First-principles data

With rev-vdW-DF2, we obtain for Ta(CH$_{3}$)$_{3}$Cl$_{2}$ adsorbed on Si-terminated TaSi$_{2}$(10$\bar{1}$2) precovered with 7.9 Cl per nm² (1.53 nm² cell) (remark: the surface itself rearranges; the layer rearranges into a lower form than its reference; may include a further rebuilding of the surface) a longest Ta-C bond length in the adsorbate of 2.16 Å and a longest Ta-Cl bond length in the adsorbate of 2.33 Å.